Computed values

LaF$_{3}$ (0001), ligand transfer F* + Al(CH3)3 → CH3* + AlF(CH3)2, which hands CH3 to a top La atom (originally bonded to 9 F; already with 2 CH3 in place of as many F), lateral cell area of 1.33 nm² by r²SCAN+rVV10 (remark: the ligand ends on another atom) → C-La distance after reaction between the atoms meant to be bonded 3.72 Å